First-principles data

* Si•(O₂Si) dangling bond near the Si(001)/SiO₂ boundary in interface model 2, 0.9 Å into the amorphous SiO2 from interface 1, total charge 0, reaction: Si-H + NH3 → Si-NH2 + H2: HISS + transition-state theory with a kT/h prefactor (remark: one path at one site in one model; not checked against measurements) order of magnitude, log10(k/s⁻¹), of the forward rate with zero-point vibrational energy correction at 125 °C -3.5, order of magnitude, log10(k/s⁻¹), of the forward rate with zero-point vibrational energy correction at 400 °C 3.4, log10 k_r (s⁻¹, ZPE-corrected, T = 125 °C) 1.1, log10 k_r (s⁻¹, ZPE-corrected, T = 400 °C) 6.2